r2SCAN meta-GGA run on amorphous indium gallium oxide (1:5 In:Ga) with one O replaced by N, O site, originally CN = 3 with r(O–Ga) = 1.85, 1.86 Å and r(O–In) = 2.18 Å (remark: a learned potential made the glass; not checked against measurements, and a related check on crystals missed; one site in one model) finished: (+/−) CTL above the VBM = 1.25 eV
DD-RSH-CAM run on 3C-SiC (space group F-43m), Zn on C's site finished: (4+/2+) CTL above the VBM = 0.75 eV, (4+/2+) CTL below the CBM = 1.69 eV, (2+/+) CTL above the VBM = 1.16 eV, (2+/+) CTL below the CBM = 1.29 eV, (+/0) CTL above the VBM = 2.01 eV, (+/0) CTL below the CBM = 0.44 eV
r²SCAN+rVV10 run on Mo-site Ge in free-standing 2H-MoTe2 single layer (remark: such values missed their lab check) finished: (+/0) CTL above the VBM = -0.01 eV, (+/0) CTL below the CBM = 1.18 eV, vacuum-aligned ε(+1/0) = -5.09 eV, (0/−) CTL above the VBM = 0.69 eV, (0/−) CTL below the CBM = 0.48 eV, vacuum-aligned ε(0/-1) = -4.39 eV
r²SCAN with HSE06 band edges run on alpha-Si3N4 (space group P31c), Pd on Si's site, on the 6c site with 4 N neighbours at a mean 1.74 Å (remark: less sure for a partly filled d or f shell; an unsure finite-size correction; a charge may not be stable; the host's gap may be too narrow) finished: (2−/3−) CTL above the VBM = 4.54 eV, (2−/3−) CTL below the CBM = 1.59 eV, (3−/4−) CTL above the VBM = 4.70 eV, (3−/4−) CTL below the CBM = 1.43 eV
DD-r²SCAN run on α-quartz O2Si, Cr incorporated on the Si sublattice, overall spin moment 2 μB when the defect charge is 0, 3 μB when it is -1 finished: (0/−) CTL above the VBM = 5.68 eV, (0/−) CTL below the CBM = 4.90 eV
r²SCAN+rVV10 run on Zr on W's site beside a vacancy of S in free-standing monolayer 2H-WS2 (remark: depends on the cell's size; such values missed their lab check) finished: (+/0) CTL above the VBM = -0.22 eV, (+/0) CTL below the CBM = 2.20 eV, vacuum-aligned ε(+1/0) = -6.18 eV
DD-RSH-CAM run on baddeleyite-type HfO2, As incorporated on the Hf sublattice (remark: this method missed its lab check) finished: (+/−) CTL above the VBM = 3.06 eV, (+/−) CTL below the CBM = 3.72 eV
DD-RSH-CAM run on B4 OZn, Si incorporated on the O sublattice (remark: the host's gap may be too wide) finished: (4+/2+) CTL above the VBM = 2.87 eV, (4+/2+) CTL below the CBM = 1.07 eV
rev-vdW-DF2 run on Zr-substitutional S in freestanding ML 1T-ZrS2 (remark: an unsure charge correction; such values missed their lab check) finished: (2+/0) CTL above the VBM = -0.33 eV, (2+/0) CTL below the CBM = 1.47 eV, vacuum-aligned ε(+2/0) = -6.92 eV
HSE06 hybrid DFT run on wurtzite CdSe, Fe incorporated on the Cd sublattice (remark: spin-orbit coupling matters here, and is left out; less sure for a partly filled d or f shell; this method missed its lab check) finished: (+/0) CTL above the VBM = 0.36 eV, (+/0) CTL below the CBM = 1.22 eV [lab value: CdSe (P63mc): defect level above the valence band 0.64 eV (for Fe, single donor (0/+))]
dielectric-dependent range-separated hybrid r²SCAN run on lithium adatom on a single layer of InSe in vacuum, with no substrate (remark: depends on the cell's size; such values missed their lab check) finished: (0/−) CTL above the VBM = 2.94 eV, (0/−) CTL below the CBM = 0.24 eV, vacuum-aligned ε(0/-1) = -4.01 eV
DD-r²SCAN run on monoclinic HfO4Zr (space group Pc, No. 7), Zr vacancy, atomically ordered alloy, global-minimum geometry for each charge state q (remark: not checked against measurements) finished: (2−/4−) CTL above the VBM = 2.24 eV, pressure coefficient of the (-2/-4) transition level relative to the valence band maximum = 15 meV/GPa, pressure coefficient of the depth of the (-2/-4) charge transition level below the conduction band edge = -1 meV/GPa